DFT results

According to AM05, Ta3NbV2N6 (space group #143) (remark: doubtful: it includes the strain energy of another functional's geometry) has a formation energy of -1.18 eV per atom.
At the PET-OMat-S (machine-learned potential) level, Co3Mn (space group #221) shows a volume of 10.3 Å³ per atom.
According to DFT-r2SCAN, a (0001)-oriented C40 NbSi2 surface (space group #180) (10.9 Å thick layer) has a density of states within about 0.2 eV of the Fermi level of 0.732 states/eV per atom.
According to AM05, the (11-20) surface of PtAgCu3 (space group R3m) (5.5 Å film) (remark: doubtful: it includes the strain energy of another functional's geometry) has a surface energy of 1.95 J/m².
According to PBE+D3(BJ), Ge3Si3N8 (space group P-6) has a calculated widest gap near the Fermi level of 3.270 eV and a calculated gap between filled and empty levels of 3.270 eV.
At the DFT-PBEsol level, a (100)-oriented Zr2SiGe surface (space group #31) (7.6 Å thick layer) shows a work function of 3.61 eV.
At the PBE+D3(BJ) level, an indium dopant on a molybdenum site (site 1 of 2) in MoSSe (space group #2) (substituted fraction x = 1/8) (remark: doubtful: the moment doesn't fit the electron count, so bands are partly filled on this k-mesh) shows a net spin moment of the cell of 0.590 μB and a largest spin moment on one atom of 0.167 μB.
At the DFT-PBEsol level, a neutral Sb-on-Te antisite (site 4 of 6) in a sheet of BiSb3Te6 (20-atom cell) shows a work function of 4.92 eV.
According to LDA (VWN), Nb3Bi (space group Pm-3n) has a density of states within about 0.4 eV of the Fermi level of 0.716 states/eV per atom.
At the DFT-PBEsol level, KNaBi2Hf4O12 (space group Pmm2) shows a volume of 13.8 Å³ per atom.
According to SevenNet-l3i5 (machine-learned potential), Ni9Al2Ge (space group P-3m1) has a lowest optical phonon at the zone centre (negative if imaginary) of 95.84 cm⁻¹.
At the DFT-r2SCAN level, beta-LiAl shows a density of states within about 0.4 eV of the Fermi level of 0.136 states/eV per atom.
According to MACE-MPA-0 (machine-learned potential), a neutral missing nitrogen atom (next to 3 Hf and 3 Ti) in Hf2Ti2CN3 (space group #166) (32-atom supercell, elemental reference states) has a formation energy of 3.30 eV.
According to DFT (LDA), a (100)-oriented NaZn2Ga2 surface (space group #139) (4.0 Å thick layer) has a work function of 3.91 eV.
At the HSEsol level, a (11-20)-oriented HgZnSeTe surface (space group #160) (4.3 Å thick layer) shows an ionization energy of 6.00 eV.
At the DFT-PBEsol level, Cd3F2Br3Cl (space group #42) shows a volume of 28.8 Å³ per atom.
According to MACE-MPA-0 (machine-learned potential), Ba substituting for Sr in Sr2HfO4 (space group Pbam) (1 in 8) has a substitution energy of 0.80 eV.
At the DFT-PBEsol level, Fe2Co3Ga (space group #123) shows a bulk modulus of 208 GPa.
At the DFT-PBEsol level, TaMo2SbN2 (space group #99) (remark: without LO-TO splitting) shows a highest zone-center phonon of 552 cm⁻¹.
At the DFT-PBEsol level, AlGa (space group #123) (remark: doubtful: the cell and its end members may not have kept one structure) shows an energy of mixing from Al and Ga in the Fm-3m structure of 20.37 meV/atom.
At the DFT-PBEsol level, a (11-20)-oriented Mg4S2SeTe surface (space group #156) (4.2 Å thick layer) shows a mean distance to the nearest neighbour of 2.433 Å, a distance between the film's outermost nuclei of 3.115 Å and a shortest distance between two atoms of 2.371 Å.
At the r2SCAN+D3(BJ)-ATM level, a sheet of Li3AlGa2S6 (space group C2) (3 layers) shows an ionization energy of 7.08 eV.
At the DFT-PBEsol level, a gallium dopant on a silicon site (next to 2 C) in Si3CGe2 (space group #44) ((001) biaxial strain ε∥ = +1.6% (ordered-cell indexing), 6.67% Ga) shows a density of states within about 0.4 eV of the Fermi level of 0.095 states/eV per atom.
At the DFT-PBEsol level, a (110)-oriented B2 WMo surface (space group #221) (8.9 Å thick layer) shows a calculated band gap of 0.00 eV.
At the DFT-PBE level, a neutral Zr vacancy in rock-salt ZrN (space group Fm-3m) (32-atom cell, Zr-rich) shows a formation energy of 3.04 eV.
At the PET-OMAD-S (machine-learned potential) level, Al3InN4 (space group #47) shows a volume of 9.5 Å³ per atom.
At the DFT-PBE level, the (11-20) surface of MgGeN2 (space group P3m1) (8.1 Å film) shows an ionization energy of 4.93 eV.
At the vdW-DF-cx level, Ta2NbGe6 (space group #21) (remark: doubtful: it includes the strain energy of another functional's geometry) shows a formation energy of -0.27 eV per atom.
According to PET-MAD-S 1.6 (machine-learned potential), CdHgZnSe3 (space group P3m1) has a formation energy of -0.61 eV per atom.
According to DFT-PBEsol, the (0001) surface of α-quartz SiO2 (space group P3221) (9.1 Å film) has an ionization energy of 8.38 eV. As measured, SiO2 (amorphous) has an ionisation energy of 9.4 eV.
According to DFT (LDA), the (100) surface of NiAl2 (space group C2/m) (18.9 Å film) (remark: doubtful: it includes the strain energy of another functional's geometry) has a surface energy of 1.82 J/m².
At the SevenNet-0+D3(BJ) (machine-learned potential) level, LaYZr2O7 (space group #74) shows a bulk modulus of 162 GPa.